Computed values

Within HSE06 hybrid DFT, substitutional N on the O site (NO) in anatase TiO2 in I41/amd, tetragonal (charge +2, spin 1/2, about Cs symmetry, nucleus: Ti with 5 O at 1.84 to 1.96 Å and 1 N at 2.08 Å, 2.08 Å from the atom with the most spin) (remark: this charge is never the stable one) is found to have a principal titanium-47 hyperfine parameter closest to zero of 2.21 MHz, an intermediate-magnitude principal value of the ⁴⁷Ti hyperfine tensor of 2.25 MHz, a ⁴⁷Ti principal hyperfine coupling constant (largest in magnitude) of 2.85 MHz and a core-polarization (CP) term of the ⁴⁷Ti contact hyperfine interaction of -0.59 MHz.
Within HSE06 hybrid DFT, Ti at an interstitial site (Ti_i) in monoclinic HfO2 in P21/c, monoclinic (charge +1, spin 1/2, about Ci symmetry, nucleus: Ti with 6 O at 2.02 to 2.52 Å and 2 Hf at 2.51 Å, part of the defect and with the most spin) (remark: transition-metal guests' couplings missed their lab check; much of the isotropic part may be the PAW potential's error; the orbital term is left out, and may be large) is found to have a principal titanium-47 hyperfine parameter closest to zero of 10.0 MHz, an intermediate-magnitude principal value of the ⁴⁷Ti hyperfine tensor of -11.7 MHz, a ⁴⁷Ti principal hyperfine coupling constant (largest in magnitude) of 16.8 MHz and a core-polarization (CP) term of the ⁴⁷Ti contact hyperfine interaction of 38.0 MHz.